Simulation summary

fcc Cu(111) / Ir2Si-terminated MnP-type IrSi(101) junction, lower crystal first, 10:2 ratio of surface cells, max. strain 2.2%, 7° between close-packed directions of adjacent crystals; RPBE (remark: the same calculation in r2SCAN missed its lab check; an idealized interface); work of adhesion (between the lower Cu and the upper IrSi) 2.15 J/m²
YAG (Al5Y3O12) (Ia-3d), C at an interstitial site (C_i), each chemical potential set to the energy per atom of the pure element; rev-vdW-DF2 with HSE06 band edges (remark: a lower state may be missing; not checked against measurements); formation energy with Fermi level in mid gap 5.97 eV; most stable charge with Fermi level in mid gap 2 e
a-InGaZnO4 (cooling rate 270 K/ps), Zn atom (bonded to 4 O at 1.92 to 2.17 Å), quenched sample no. 1, free of defects; HSE06 on r2SCAN geometries (remark: such values missed their lab check; a learned potential made the glass); quadrupole coupling C_Q of ⁶⁷Zn 28.5 MHz
Σ5 (310)[001] symmetric tilt GB in CsCl-type NiAl with Ru on Ni sites, with 3.86 solute atoms per square nanometre; DFT (r2SCAN); shortest Ru-Al distance 2.56 Å; shortest Ru-Ru distance 2.86 Å; shortest Ru-Ni distance 3.06 Å; expansion normal to the boundary, relative to the clean one 0.04 Å
Al7BN8 (Cm), Y-for-Al substitution (YAl), chemically ordered alloy, 4b site, 4 N neighbors, mean bond length 1.90 Å; G0W0 from r2SCAN + r2SCAN relaxation energies (remark: less sure for a partly filled d or f shell; the host's gap may be too narrow; not converged with the cell's size; not checked against measurements); transition level above valence band (+3/+2) 0.50 eV
gas-phase reaction WO2Cl2 + SiH4 → WO2HCl + SiH3Cl; ωB97M-V//PBE0-D3(BJ) (remark: not checked against measurements); activation enthalpy at 298 K (one step, from separated reactants) 104.1 kJ/mol; Gibbs energy of activation at 298 K and 1 bar (one step, from separated reactants) 145 kJ/mol; Gibbs energy of activation at 500 K and 1 bar (one step, from separated reactants) 174 kJ/mol; Gibbs energy of activation at 700 K and 1 bar (one step, from separated reactants) 203 kJ/mol
Si, substitutional Ni atom (NiSi), charge +1, spin 1/2, about C3v symmetry, nucleus: Si with 1 Ni at 2.29 Å and 3 Si at 2.35 to 2.39 Å, 2.29 Å from the atom with the most spin, mean of 3 alike; hybrid DFT (HSE06) (remark: sensitive to the k-mesh; rough, as it's sensitive to the k-mesh; the isotropic part lacks core polarization); principal ²⁹Si hyperfine value (smallest in size) -4.52 MHz; principal ²⁹Si hyperfine value (middle in size) -6.29 MHz; principal ²⁹Si hyperfine value (largest in size) -14.6 MHz
cubic TiSrO3, Hf-for-Sr substitution (HfSr), growth conditions chosen to minimise the dopant's formation energy, chemical potentials of -2.05 eV (Hf) and -2.26 eV (Sr) referenced to the elements; r2SCAN with HSE06 band edges + a hydrogenic model with r2SCAN's band mass (remark: not checked against measurements); formation energy with Fermi level at valence band top (charge +1) -1.88 eV; formation energy with Fermi level at valence band top (charge 0) 1.45 eV